First-principles data

Task: estimate the HSE06@PBE result for Pb$_{2}$ZrSnO$_{6}$ (lead zirconium tin oxide) (I4/m) (at 16 GPa).
Answer: calculated bandgap energy 3.2 eV